Crystal, Space group, Functional, Energy of formation [eV per atom]
orthorhombic Y6Ir5, Immm, DFT-r2SCAN, -0.85
monoclinic Ca8Ir2Au, Cm, DFT-r2SCAN, -0.36
ScPd4CuGa2, P4/mmm, DFT-r2SCAN, -0.66
rhombohedral AgVF6, R-3m, DFT-r2SCAN, -2.53
Ba4Bi2S, I4/mmm, r²SCAN+rVV10, -1.44
tetragonal CsRb2Au3, P4/mmm, DFT-r2SCAN, -0.32
SrPd3Bi2, C2/m, DFT-r2SCAN, -0.55
tetragonal BaRh2GaAs, I4mm, DFT-r2SCAN, -0.88
trigonal HfZr3Ge2C2, P3m1, DFT-r2SCAN, -0.90
monoclinic Cs3Tl2PuO6, C2/m, DFT-r2SCAN, -1.77
monoclinic Ag3ReCl7, Cm, r²SCAN+rVV10, -0.74
rhombohedral TiTa3Cr8, R3m, DFT-r2SCAN, 0.05
orthorhombic C2H8Mn2N2Se2, Pbca, r²SCAN+rVV10, -0.40
NaLaCl4, C2/c, r²SCAN+rVV10, -2.60
monoclinic PaRuZn2, P21/m, DFT-r2SCAN, -0.43
YMo2F11, Ibam, r²SCAN+U, -3.20